Ni6Cu2Al (P42/mnm) was studied in r²SCAN, where its n(Ni 3d) per atom summed over filled states equals 8.9, its centre of gravity of the occupied Ni 3d states with respect to the Fermi energy equals -1.87 eV, its n(Cu 3d) per atom summed over filled states equals 9.7, its centre of gravity of the occupied Cu 3d states with respect to the Fermi energy equals -3.23 eV, its n(Al 3p) per atom summed over filled states equals 2.6 and its centre of gravity of the occupied Al 3p states with respect to the Fermi energy equals -4.33 eV.
Within r²SCAN, 6H-perovskite Ba3TmRu2O9 is found to have a n(Ba 5p) per atom summed over filled states of 5.9, a centre of gravity of the occupied Ba 5p states with respect to the top of the valence band of -12.06 eV, a n(Tm 5d) per atom summed over filled states of 1.3, a centre of gravity of the occupied Tm 5d states with respect to the top of the valence band of -3.88 eV, a n(Ru 4d) per atom summed over filled states of 5.7 and a centre of gravity of the occupied Ru 4d states with respect to the top of the valence band of -4.40 eV.
Within r2SCAN+rVV10, NaLiGeSe3 (Cmcm) is found to have a n(Ge 4s) per atom summed over filled states of 1.3, a centre of gravity of the occupied Ge 4s states with respect to the top of the valence band of -9.93 eV, a n(Ge 4p) per atom summed over filled states of 2.3, a n(Se 4p) per atom summed over filled states of 4.7 and a centre of gravity of the occupied Se 4p states with respect to the top of the valence band of -2.45 eV.
Within r²SCAN, La4NiGe (C2/c) is found to have a n(Ge 4s) per atom summed over filled states of 1.4, a centre of gravity of the occupied Ge 4s states with respect to the Fermi energy of -8.00 eV, a n(Ge 4p) per atom summed over filled states of 2.9 and a centre of gravity of the occupied Ge 4p states with respect to the Fermi energy of -1.85 eV.